crystal  system  functional  minimum interatomic distance between H of the adsorbed molecule and W of the substrate surface [Å]  minimum interatomic distance between Si of the adsorbed molecule and W of the substrate surface [Å]  h(Si) of the precursor above the uppermost heavy atom of the unperturbed layer [Å]  total Bader charge of the adsorbed molecule [e]
pristine W(110)  bis(diethylamino)silane adsorbed on a full inhibitor layer of aniline (bound by aniline → C6H6N* + ½ H2; 2.0 per nm²), 1.48 nm² surface unit cell  r²SCAN+rVV10  1.83  2.60  -0.1  -0.63